Calculated properties

r²SCAN+rVV10 run on Cu16 Mg8 Mo1 Sn7 Te32 (I-42m) finished: density = 5.50 g/cm3, cohesive energy E_c = 3.32 eV per atom
r²SCAN+rVV10 run on PbSe3 (P21/m) finished: elongation of the Wulff shape = 1.73, Wulff shape flatness = 1.17, area fraction of the dominant facet family in the Wulff shape = 18 %, surface energy weighted by Wulff facet area fractions = 0.29 J/m2, formation energy at a particle size of 5 nm = -0.171 eV per atom, sphericity Ψ of the equilibrium particle shape = 0.89
HSE06 run on Ag2 Hg1 Se4 Si1 (Pmn2_1) finished: computed band gap = 1.0 eV
r2SCAN run on LiAlTiO4 (Imma), (001) surface finished: surface formation energy = 1.3 J/m2
r²SCAN+rVV10 run on As1 Br1 Cd1 Hg1 (Pmma) finished: density = 6.38 g/cm3, formation energy ΔE_cp relative to the most competing phases = 27 meV atom⁻¹, cohesive energy E_c = 2.07 eV per atom
r²SCAN+rVV10 run on Ge1 Hf3 (P4_2/n), (110) surface finished: surface formation energy = 2.1 J/m2
HSE06, as a correction to r²SCAN+rVV10 run on Ca2BiVO6 (Cmc21), (010) surface finished: ionization energy (HSE06) = 7.34 eV, electron affinity (EA) from the HSE06 hybrid functional = 3.23 eV
r2SCAN run on Ba3 O5 Sc2 Te1 (P4/mmm) finished: G = 48 GPa, modulus of elasticity in tension = 120 GPa